Computed values

Compound, System, Theory, Remark, Mean initial-state Mo 3d binding energy shift relative to the electrode-interior average [eV], Minimum initial-state Mo 3d core-level shift relative to the mean line inside the electrode [eV], Maximum Mo 3d initial-state CLS with respect to the average line position in the electrode interior [eV]
monoclinic HfO2(010) between Mo(110) electrodes, model's 5 Mo atoms bonded to eight Mo and two O in the electrode in a stack, PBEsol on r2SCAN geometries, atoms' shifts narrowly missed their lab check; one small model of the interface, 0.32, 0.21, 0.44